Relaxed structures from a DFT study of the reaction Ru(cymene)(chd)* → Ru(cymene)* + chd* on Ru(10-15) precovered with 5.9 NH per nm²

They can include metastable forms and reference structures, such as a clean host or a free molecule. Learned potentials proposed many of the starting structures, and made any amorphous part.

A slab (H10N10Ru100), relaxed in rev-vdW-DF2 with the first 50 atoms held:
120
Lattice="14.2115 0 0 -6.4626 11.9131 0 0 0 25" pbc="T T F"
Ru 7.378 0.919 6
Ru 6.086 3.301 6
Ru 4.793 5.684 6
Ru 3.501 8.067 6
Ru 2.208 10.449 6
Ru 0.273 0.148 6.134
Ru -1.02 2.53 6.134
Ru -2.312 4.913 6.134
Ru -3.605 7.296 6.134
Ru -4.897 9.678 6.134
Ru 4.793 1.058 6.803
Ru 3.501 3.441 6.803
Ru 2.208 5.824 6.803
Ru 0.916 8.206 6.803
Ru -0.377 10.589 6.803
Ru 11.899 0.287 6.937
Ru 10.607 2.67 6.937
Ru 9.314 5.053 6.937
Ru 8.022 7.435 6.937
Ru 6.729 9.818 6.937
Ru 2.208 1.198 7.607
Ru 0.916 3.581 7.607
Ru -0.377 5.963 7.607
Ru -1.669 8.346 7.607
Ru -2.962 10.729 7.607
Ru 9.314 0.427 7.741
Ru 8.022 2.81 7.741
Ru 6.729 5.192 7.741
Ru 5.437 7.575 7.741
Ru 4.144 9.957 7.741
Ru -0.377 1.338 8.411
Ru -1.669 3.72 8.411
Ru -2.962 6.103 8.411
Ru -4.254 8.485 8.411
Ru -5.547 10.868 8.411
Ru 6.729 0.567 8.544
Ru 5.437 2.949 8.544
Ru 4.144 5.332 8.544
Ru 2.852 7.714 8.544
Ru 1.559 10.097 8.544
Ru 11.25 1.477 9.214
Ru 9.957 3.86 9.214
Ru 8.665 6.242 9.214
Ru 7.372 8.625 9.214
Ru 6.08 11.008 9.214
Ru 4.144 0.706 9.348
Ru 2.852 3.089 9.348
Ru 1.559 5.471 9.348
Ru 0.267 7.854 9.348
Ru -1.026 10.237 9.348
Ru 8.672 1.621 10.006
Ru 7.372 4 10
Ru 6.085 6.373 9.985
Ru 4.812 8.773 10.023
Ru 3.497 11.149 10.003
Ru 1.569 0.855 10.105
Ru 0.269 3.23 10.108
Ru -1.031 5.608 10.147
Ru -2.311 7.995 10.136
Ru -3.605 10.381 10.096
Ru 6.072 1.751 10.785
Ru 4.785 4.135 10.785
Ru 3.498 6.511 10.783
Ru 2.205 8.902 10.804
Ru 0.915 11.275 10.793
Ru 13.178 0.977 10.933
Ru 11.893 3.354 10.937
Ru 10.59 5.742 10.938
Ru 9.298 8.131 10.931
Ru 7.969 10.504 10.937
Ru 3.472 1.878 11.633
Ru 2.161 4.242 11.609
Ru 0.909 6.606 11.576
Ru -0.422 9.045 11.637
Ru -1.733 11.411 11.63
Ru 6.709 8.316 11.777
Ru 5.437 10.613 11.771
Ru 10.623 1.111 11.86
Ru 9.348 3.53 11.876
Ru 8.042 5.925 11.869
Ru 0.931 1.991 12.311
Ru -4.3 11.605 12.308
Ru -0.301 4.413 12.38
Ru -3.011 9.252 12.351
Ru -1.542 6.877 12.502
Ru 4.076 8.335 12.537
Ru 7.884 1.224 12.56
Ru 6.577 3.57 12.586
Ru 5.324 5.956 12.556
Ru 2.768 10.72 12.674
Ru 12.681 2.209 13.146
Ru 7.482 11.751 13.101
Ru 5.445 1.402 13.234
N 9.54 2.075 13.24
Ru 4.141 3.804 13.226
N 8.216 4.475 13.234
Ru 11.394 4.647 13.224
N 6.907 6.948 13.214
Ru 10.078 7.022 13.23
Ru 8.681 9.44 13.151
N 4.478 11.564 13.237
Ru 2.877 6.173 13.251
Ru 0.291 11.017 13.275
Ru 1.605 8.529 13.398
N -0.397 8.215 13.555
N -1.165 3.881 14.131
N -3.917 8.832 14.122
H 9.813 2.212 14.223
H 8.476 4.615 14.219
N -2.533 6.348 14.19
H 7.171 7.094 14.196
H 4.771 11.73 14.209
N 3.236 7.819 14.339
H -0.926 8.713 14.291
N 1.754 10.319 14.421
H -0.759 4.104 15.048
H -2.14 6.552 15.119
H -3.559 9.072 15.055
H 3.559 8.038 15.287
H 2.078 10.476 15.381
